Relaxed structures from a DFT study of Zr at the Σ3 (111)[1-10] symmetric tilt grain boundary in fcc Rh

They can include metastable forms and reference structures, such as a clean host or a free molecule. Learned potentials proposed many of the starting structures, and made any amorphous part.

A periodic cell (Rh143Zr), relaxed in r2SCAN with the first 12 atoms held:
144
Lattice="8.0623 4.6548 0 -8.0623 4.6548 0 0 0 26.3366" pbc="T T T"
Rh -0.672 1.163 0
Rh 2.016 1.164 0
Rh -4.703 3.491 0
Rh -2.016 3.491 0
Rh 0.672 3.491 0
Rh 3.359 3.491 0
Rh 6.047 3.491 0
Rh -3.359 5.818 0
Rh -0.672 5.818 0
Rh 2.016 5.818 0
Rh 4.703 5.818 0
Rh 0.672 8.146 0
Rh 0.671 0.387 2.196
Rh -3.361 2.713 2.196
Rh -0.674 2.713 2.196
Rh 2.013 2.714 2.196
Rh 4.702 2.714 2.197
Rh -4.706 5.041 2.199
Rh -2.017 5.042 2.197
Rh 0.672 5.04 2.199
Rh 3.357 5.042 2.196
Rh 6.045 5.043 2.199
Rh -0.674 7.369 2.197
Rh 2.015 7.369 2.196
Rh -2.019 1.936 4.383
Rh 0.668 1.937 4.383
Rh -6.049 4.265 4.383
Rh -3.363 4.265 4.379
Rh -0.675 4.265 4.378
Rh 2.011 4.265 4.383
Rh 4.7 4.265 4.379
Rh 7.387 4.264 4.378
Rh -4.706 6.591 4.379
Rh -2.019 6.592 4.386
Rh 0.668 6.592 4.379
Rh 3.356 6.591 4.383
Rh -0.674 1.154 6.581
Rh 2.016 1.165 6.581
Rh -4.701 3.49 6.581
Rh -2.02 3.468 6.551
Rh 0.661 3.49 6.581
Rh 3.337 3.498 6.551
Rh -3.362 5.816 6.577
Rh -0.677 5.816 6.577
Rh 2.007 5.82 6.581
Rh 4.697 5.809 6.581
Rh -2.02 8.142 6.577
Rh 0.685 8.153 6.551
Rh -3.362 2.707 8.775
Rh -0.678 2.707 8.776
Rh 2.007 2.716 8.775
Rh 4.685 2.721 8.753
Rh -7.39 5.041 8.775
Rh -4.701 5.043 8.785
Rh -2.02 5.023 8.753
Rh 0.661 5.044 8.785
Rh 3.35 5.041 8.776
Rh 6.043 5.032 8.785
Rh -0.663 7.374 8.754
Rh 2.015 7.371 8.775
Rh -2.022 1.936 10.972
Rh 0.666 1.935 10.97
Rh 3.333 1.936 10.971
Rh -3.375 4.245 10.971
Rh -0.668 4.245 10.971
Rh -6.054 4.262 10.971
Rh 2.01 4.262 10.972
Rh 4.686 4.28 10.971
Rh 7.394 4.28 10.971
Zr -2.022 6.59 11.012
Rh 0.685 6.59 10.971
Rh 3.353 6.59 10.97
Rh -0.676 1.163 13.179
Rh 2.001 1.159 13.178
Rh -4.714 3.48 13.178
Rh -2.024 3.493 13.174
Rh 0.666 3.48 13.179
Rh 3.357 3.482 13.174
Rh 6.039 3.529 13.209
Rh -3.406 5.791 13.209
Rh -0.642 5.791 13.209
Rh 2.014 5.814 13.179
Rh 4.691 5.818 13.179
Rh 0.658 8.137 13.174
Rh -2.02 1.933 15.381
Rh 0.667 1.936 15.384
Rh 3.35 1.944 15.392
Rh -6.05 4.265 15.382
Rh -3.36 4.256 15.391
Rh -0.682 4.256 15.391
Rh 2.008 4.265 15.381
Rh 4.689 4.263 15.391
Rh -2.02 6.591 15.375
Rh 0.671 6.598 15.39
Rh 3.355 6.591 15.384
Rh -0.668 8.918 15.391
Rh 0.669 0.385 17.571
Rh -3.364 2.709 17.57
Rh -0.677 2.709 17.57
Rh 2.009 2.713 17.57
Rh -4.709 5.039 17.571
Rh -2.021 5.04 17.568
Rh 0.667 5.039 17.571
Rh 3.352 5.041 17.57
Rh 6.042 5.039 17.571
Rh -3.364 7.366 17.568
Rh -0.677 7.366 17.568
Rh 2.012 7.368 17.571
Rh -0.676 1.161 19.763
Rh 2.011 1.161 19.763
Rh -4.707 3.488 19.763
Rh -2.02 3.488 19.763
Rh 0.668 3.488 19.762
Rh 3.355 3.488 19.763
Rh 6.043 3.488 19.762
Rh -3.363 5.816 19.762
Rh -0.676 5.816 19.762
Rh 2.012 5.816 19.763
Rh 4.699 5.816 19.762
Rh 0.668 8.143 19.763
Rh -2.018 1.937 21.955
Rh 0.669 1.938 21.955
Rh 3.357 1.938 21.956
Rh -6.049 4.265 21.955
Rh -3.361 4.265 21.956
Rh -0.675 4.265 21.956
Rh 2.013 4.265 21.955
Rh 4.7 4.265 21.956
Rh 7.388 4.265 21.956
Rh -2.018 6.592 21.955
Rh 0.669 6.593 21.956
Rh 3.357 6.592 21.955
Rh 0.67 0.386 24.14
Rh -3.361 2.714 24.14
Rh -0.674 2.714 24.14
Rh 2.014 2.714 24.14
Rh 4.701 2.714 24.14
Rh -4.705 5.041 24.14
Rh -2.018 5.042 24.14
Rh 0.67 5.041 24.14
Rh 3.357 5.041 24.14
Rh 6.045 5.041 24.14
Rh -0.674 7.369 24.14
Rh 2.013 7.369 24.14

A periodic cell (Rh143Zr), relaxed in r2SCAN with the first 12 atoms held:
144
Lattice="8.0623 4.6548 0 -8.0623 4.6548 0 0 0 26.3366" pbc="T T T"
Rh -0.672 1.163 0
Rh 2.016 1.164 0
Rh -4.703 3.491 0
Rh -2.016 3.491 0
Rh 0.672 3.491 0
Rh 3.359 3.491 0
Rh 6.047 3.491 0
Rh -3.359 5.818 0
Rh -0.672 5.818 0
Rh 2.016 5.818 0
Rh 4.703 5.818 0
Rh 0.672 8.146 0
Rh 0.67 0.387 2.197
Rh -3.361 2.715 2.197
Rh -0.674 2.714 2.197
Rh 2.014 2.714 2.197
Rh -4.704 5.042 2.196
Rh -2.018 5.042 2.196
Rh 0.67 5.042 2.197
Rh 3.358 5.042 2.197
Rh 6.045 5.041 2.197
Rh -3.361 7.368 2.196
Rh -0.674 7.369 2.197
Rh 2.014 7.369 2.197
Rh -2.019 1.937 4.379
Rh 0.668 1.938 4.379
Rh 3.357 1.937 4.381
Rh -6.051 4.264 4.384
Rh -3.362 4.266 4.382
Rh -0.674 4.264 4.384
Rh 2.012 4.265 4.38
Rh 4.7 4.267 4.384
Rh 7.388 4.265 4.38
Rh -2.019 6.592 4.381
Rh 0.67 6.593 4.38
Rh 3.356 6.591 4.379
Rh -0.676 1.162 6.575
Rh -4.706 3.49 6.572
Rh -2.02 3.49 6.571
Rh 0.666 3.49 6.575
Rh 3.356 3.488 6.571
Rh 6.042 3.488 6.572
Rh -6.049 5.816 6.572
Rh -3.363 5.816 6.581
Rh -0.677 5.816 6.572
Rh 2.012 5.816 6.575
Rh 4.699 5.814 6.575
Rh 0.671 8.145 6.575
Rh -3.364 2.689 8.739
Rh 1.99 2.724 8.739
Rh -0.656 7.379 8.74
Rh 0.672 0.39 8.773
Rh -0.683 2.714 8.773
Rh 4.699 2.712 8.773
Rh -4.706 5.041 8.774
Rh -2.02 5.04 8.773
Rh 0.663 5.045 8.773
Rh 3.353 5.033 8.773
Rh 6.045 5.033 8.773
Rh 2.018 7.369 8.773
Rh 3.34 1.945 10.947
Rh -3.364 4.247 10.947
Rh -2.007 6.599 10.947
Rh -2.023 1.933 10.958
Rh 0.664 1.94 10.959
Rh -6.046 4.267 10.967
Rh -0.684 4.267 10.967
Rh 2.006 4.264 10.958
Rh 4.697 4.256 10.967
Rh 0.669 6.594 10.959
Rh 3.356 6.587 10.959
Rh -0.673 8.919 10.959
Rh -0.679 1.16 13.169
Rh 1.978 1.159 13.169
Rh -4.726 3.461 13.169
Rh -2.007 3.461 13.169
Rh 0.666 3.486 13.169
Rh 3.337 3.514 13.169
Rh 6.055 3.513 13.169
Zr -3.366 5.814 13.169
Rh -0.648 5.814 13.169
Rh 2.009 5.814 13.169
Rh 4.696 5.815 13.169
Rh 0.664 8.142 13.169
Rh -2.022 1.933 15.379
Rh 0.664 1.94 15.379
Rh 3.34 1.945 15.391
Rh -3.364 4.247 15.391
Rh -6.046 4.267 15.371
Rh -0.683 4.267 15.37
Rh 2.007 4.264 15.379
Rh 4.698 4.257 15.37
Rh -2.007 6.599 15.39
Rh 0.669 6.595 15.379
Rh 3.356 6.587 15.379
Rh -0.673 8.919 15.379
Rh 0.672 0.39 17.564
Rh -3.365 2.688 17.598
Rh -0.684 2.714 17.564
Rh 1.99 2.724 17.598
Rh 4.698 2.712 17.565
Rh -4.707 5.04 17.564
Rh -2.021 5.04 17.565
Rh 0.663 5.045 17.564
Rh 3.352 5.033 17.564
Rh 6.044 5.033 17.564
Rh -0.657 7.378 17.597
Rh 2.018 7.369 17.564
Rh -0.676 1.162 19.762
Rh -4.706 3.49 19.765
Rh -2.02 3.49 19.766
Rh 0.666 3.49 19.762
Rh 3.357 3.488 19.766
Rh 6.042 3.488 19.766
Rh -6.049 5.816 19.765
Rh -3.363 5.816 19.756
Rh -0.677 5.816 19.766
Rh 2.012 5.816 19.761
Rh 4.699 5.814 19.762
Rh 0.67 8.145 19.762
Rh -2.018 1.937 21.957
Rh 0.669 1.938 21.957
Rh 3.357 1.938 21.956
Rh -6.051 4.265 21.952
Rh -3.362 4.266 21.956
Rh -0.673 4.264 21.953
Rh 2.012 4.266 21.957
Rh 4.7 4.267 21.953
Rh 7.389 4.266 21.958
Rh -2.018 6.592 21.955
Rh 0.67 6.593 21.958
Rh 3.357 6.592 21.957
Rh 0.67 0.386 24.14
Rh -3.361 2.714 24.14
Rh -0.674 2.714 24.14
Rh 2.014 2.714 24.14
Rh -4.704 5.042 24.141
Rh -2.018 5.042 24.141
Rh 0.669 5.041 24.14
Rh 3.357 5.041 24.14
Rh 6.044 5.041 24.14
Rh -3.361 7.368 24.141
Rh -0.674 7.368 24.14
Rh 2.013 7.369 24.14

A slab (Rh143Zr, net moment 4.2 μB), relaxed in r2SCAN with the first 12 atoms held:
144
Lattice="8.0623 4.6548 0 -8.0623 4.6548 0 0 0 37.06" pbc="T T F"
Rh -0.671 1.163 19.633
Rh -4.702 3.491 19.633
Rh -2.015 3.491 19.633
Rh 0.672 3.491 19.633
Rh 3.36 3.491 19.633
Rh 6.047 3.491 19.633
Rh -6.046 5.818 19.633
Rh -3.359 5.818 19.633
Rh -0.671 5.818 19.633
Rh 2.016 5.818 19.633
Rh 4.704 5.818 19.633
Rh 0.672 8.146 19.633
Rh -2.052 3.471 6.413
Rh 0.694 3.471 6.413
Rh -0.679 5.848 6.413
Rh -0.679 1.177 6.494
Rh -4.726 3.484 6.498
Rh 3.369 3.485 6.499
Rh 6.035 3.505 6.499
Rh -6.041 5.803 6.499
Rh -3.352 5.806 6.494
Rh 1.993 5.806 6.492
Rh 4.685 5.803 6.498
Rh 0.671 8.159 6.499
Rh -2.027 1.925 8.643
Rh 0.674 1.925 8.643
Rh -3.378 4.265 8.643
Zr -0.677 4.264 8.55
Rh 2.025 4.265 8.643
Rh -2.028 6.604 8.643
Rh 0.675 6.604 8.643
Rh 3.353 1.939 8.656
Rh -6.052 4.265 8.654
Rh 4.698 4.264 8.654
Rh 3.355 6.593 8.655
Rh -0.676 8.918 8.656
Rh -3.355 2.718 10.827
Rh 2.002 2.719 10.827
Rh 4.696 2.715 10.833
Rh -7.394 5.038 10.833
Rh -4.711 5.042 10.832
Rh 3.358 5.042 10.832
Rh 6.041 5.037 10.832
Rh -0.676 7.357 10.827
Rh 2.013 7.37 10.832
Rh -0.676 2.7 10.854
Rh -2.031 5.048 10.854
Rh 0.678 5.047 10.854
Rh 2.007 1.163 13.041
Rh -4.704 3.492 13.041
Rh -2.019 3.489 13.04
Rh 0.666 3.49 13.041
Rh 3.352 3.492 13.041
Rh -0.676 5.815 13.041
Rh 4.703 5.818 13.041
Rh -2.021 8.139 13.041
Rh 0.669 8.139 13.041
Rh -0.677 1.144 13.067
Rh -3.379 5.825 13.067
Rh 2.026 5.825 13.067
Rh -2.019 1.939 15.246
Rh 0.67 1.939 15.246
Rh -6.049 4.266 15.241
Rh -3.361 4.265 15.246
Rh -0.674 4.266 15.238
Rh 2.013 4.264 15.246
Rh 4.701 4.266 15.241
Rh 7.388 4.266 15.239
Rh -4.705 6.592 15.239
Rh -2.017 6.593 15.246
Rh 0.668 6.593 15.246
Rh 3.356 6.592 15.239
Rh -3.362 2.714 17.429
Rh -0.673 2.715 17.432
Rh 2.016 2.714 17.429
Rh 4.701 2.715 17.433
Rh -7.391 5.041 17.432
Rh -4.705 5.043 17.433
Rh -2.016 5.042 17.432
Rh 0.67 5.042 17.431
Rh 3.359 5.043 17.432
Rh 6.046 5.041 17.432
Rh -0.673 7.371 17.429
Rh 2.016 7.37 17.433
Rh 0.672 0.387 21.835
Rh -3.359 2.715 21.835
Rh -0.672 2.715 21.835
Rh 2.016 2.715 21.835
Rh -4.702 5.042 21.835
Rh -2.015 5.042 21.835
Rh 0.672 5.042 21.835
Rh 3.36 5.042 21.835
Rh 6.047 5.042 21.835
Rh -3.359 7.369 21.835
Rh -0.672 7.369 21.835
Rh 2.016 7.369 21.835
Rh -2.016 1.938 24.023
Rh 0.671 1.938 24.023
Rh 3.359 1.938 24.023
Rh -6.047 4.266 24.023
Rh -3.36 4.266 24.023
Rh -0.672 4.266 24.024
Rh 2.015 4.266 24.023
Rh 4.703 4.266 24.023
Rh -2.016 6.593 24.023
Rh 0.672 6.593 24.023
Rh 3.359 6.593 24.023
Rh -0.672 8.92 24.023
Rh -0.674 1.162 26.229
Rh -4.705 3.489 26.23
Rh -2.017 3.489 26.23
Rh 0.67 3.489 26.23
Rh 3.358 3.489 26.23
Rh -6.048 5.816 26.23
Rh -3.361 5.816 26.229
Rh -0.674 5.816 26.23
Rh 2.014 5.816 26.229
Rh 4.701 5.816 26.23
Rh -2.017 8.144 26.23
Rh 0.67 8.144 26.23
Rh -3.36 2.713 28.408
Rh -0.673 2.713 28.408
Rh 2.015 2.713 28.408
Rh -7.391 5.041 28.408
Rh -4.704 5.041 28.408
Rh -2.016 5.041 28.408
Rh 0.671 5.041 28.408
Rh 3.358 5.041 28.408
Rh 6.046 5.041 28.408
Rh -3.36 7.368 28.408
Rh -0.673 7.368 28.408
Rh 2.015 7.368 28.408
Rh -2.019 1.936 30.561
Rh 0.669 1.936 30.561
Rh -6.05 4.264 30.561
Rh -3.362 4.264 30.561
Rh -0.675 4.264 30.561
Rh 2.012 4.264 30.561
Rh 4.7 4.264 30.561
Rh -4.706 6.591 30.561
Rh -2.019 6.591 30.561
Rh 0.669 6.591 30.561
Rh 3.356 6.591 30.561
Rh -0.675 8.918 30.561

A slab (Rh143Zr, net moment 3.3 μB), relaxed in r2SCAN with the first 12 atoms held:
144
Lattice="8.0623 4.6548 0 -8.0623 4.6548 0 0 0 37.06" pbc="T T F"
Rh -0.671 1.163 19.633
Rh -4.702 3.491 19.633
Rh -2.015 3.491 19.633
Rh 0.672 3.491 19.633
Rh 3.36 3.491 19.633
Rh 6.047 3.491 19.633
Rh -6.046 5.818 19.633
Rh -3.359 5.818 19.633
Rh -0.671 5.818 19.633
Rh 2.016 5.818 19.633
Rh 4.704 5.818 19.633
Rh 0.672 8.146 19.633
Rh -0.678 1.16 6.509
Rh 2.009 1.16 6.509
Rh -4.71 3.487 6.509
Rh -2.022 3.487 6.509
Rh 0.665 3.487 6.509
Rh 3.353 3.487 6.509
Rh 6.04 3.487 6.509
Rh -3.366 5.814 6.509
Rh -0.678 5.814 6.509
Rh 2.009 5.814 6.509
Rh 4.697 5.814 6.509
Rh 0.665 8.142 6.509
Rh -2.019 1.937 8.662
Rh 0.668 1.937 8.662
Rh 3.356 1.937 8.662
Rh -6.05 4.264 8.662
Rh -3.363 4.264 8.662
Rh -0.676 4.264 8.662
Rh 2.012 4.264 8.662
Rh 4.699 4.264 8.662
Rh 7.387 4.264 8.662
Rh -2.019 6.592 8.662
Rh 0.668 6.592 8.662
Rh 3.356 6.592 8.662
Rh 0.668 0.385 10.84
Rh -3.363 2.712 10.84
Rh -0.676 2.713 10.84
Rh 2.012 2.712 10.84
Rh 4.699 2.712 10.84
Rh -4.707 5.04 10.84
Rh -2.02 5.04 10.84
Rh 0.668 5.04 10.84
Rh 3.355 5.04 10.84
Rh 6.043 5.04 10.84
Rh -0.676 7.367 10.84
Rh 2.012 7.367 10.84
Rh -0.676 1.161 13.046
Rh 2.012 1.161 13.046
Rh -4.707 3.489 13.046
Rh -2.019 3.488 13.046
Rh 0.668 3.489 13.046
Rh 3.355 3.489 13.046
Rh 6.043 3.488 13.045
Rh -3.363 5.816 13.045
Rh -0.676 5.816 13.045
Rh 2.012 5.816 13.046
Rh 4.699 5.816 13.046
Rh 0.668 8.143 13.046
Rh -2.018 1.938 15.243
Rh 0.669 1.938 15.242
Rh 3.357 1.938 15.243
Rh -6.049 4.265 15.243
Rh -3.362 4.265 15.243
Rh -0.674 4.265 15.243
Rh 2.013 4.265 15.243
Rh 4.7 4.265 15.243
Rh 7.388 4.265 15.243
Rh -2.018 6.593 15.242
Rh 0.669 6.593 15.243
Rh 3.357 6.593 15.242
Rh 0.671 0.387 17.432
Rh -3.36 2.714 17.432
Rh -0.673 2.714 17.432
Rh 2.015 2.714 17.432
Rh 4.702 2.714 17.431
Rh -4.704 5.042 17.432
Rh -2.016 5.042 17.431
Rh 0.671 5.042 17.432
Rh 3.358 5.042 17.432
Rh 6.046 5.042 17.432
Rh -0.673 7.369 17.431
Rh 2.015 7.369 17.432
Rh 0.672 0.387 21.834
Rh -3.359 2.716 21.834
Rh -0.671 2.716 21.833
Rh 2.017 2.714 21.833
Rh -4.705 5.041 21.839
Rh -2.015 5.045 21.836
Rh 0.675 5.041 21.839
Rh 3.361 5.042 21.833
Rh 6.047 5.045 21.839
Rh -3.357 7.369 21.836
Rh -0.673 7.369 21.836
Rh 2.015 7.369 21.833
Rh -2.016 1.939 24.023
Rh 0.671 1.939 24.019
Rh -6.047 4.266 24.023
Rh -3.36 4.268 24.025
Rh -0.672 4.268 24.024
Rh 2.015 4.266 24.023
Rh 4.705 4.265 24.024
Rh 7.388 4.265 24.024
Rh -4.702 6.592 24.025
Rh -2.016 6.593 24.036
Rh 0.67 6.592 24.024
Rh 3.359 6.593 24.019
Rh -0.67 1.153 26.229
Rh 2.021 1.169 26.23
Rh -4.695 3.491 26.23
Rh -2.017 3.474 26.205
Rh 0.661 3.491 26.23
Rh 3.344 3.497 26.205
Rh -3.358 5.818 26.244
Rh -0.676 5.818 26.243
Rh 2.008 5.824 26.229
Rh 4.699 5.807 26.23
Rh -2.017 8.141 26.243
Rh 0.683 8.152 26.205
Rh -3.353 2.709 28.397
Rh -0.68 2.708 28.395
Rh 2.014 2.722 28.397
Rh -7.384 5.037 28.396
Rh -4.696 5.046 28.424
Rh 0.663 5.046 28.423
Rh 3.35 5.038 28.395
Rh 6.046 5.031 28.423
Rh 2.015 7.377 28.396
Rh -2.017 5.053 28.45
Rh -3.35 7.362 28.45
Rh -0.683 7.362 28.45
Rh 0.669 1.938 30.577
Rh -2.018 1.953 30.561
Rh -3.397 4.247 30.572
Rh -0.639 4.246 30.572
Rh -6.063 4.257 30.561
Rh 2.027 4.257 30.561
Rh 4.702 4.304 30.572
Rh 7.387 4.302 30.573
Rh -4.739 6.57 30.572
Rh 0.701 6.572 30.573
Rh 3.357 6.591 30.577
Zr -2.017 6.592 30.797
